Calculated properties

Fe(OH)3 (space group Cc) / r²SCAN+U+rVV10, at 300 K with vibrations / mean atomic volume at room temperature including lattice vibrations from r2SCAN with a Hubbard U correction 7.56 Å3/atom
NiMn(HF2)2F2 (space group P21/c) / r²SCAN+U, at 300 K with vibrations / mean atomic volume at room temperature including lattice vibrations from r2SCAN with a Hubbard U correction 11.86 Å3/atom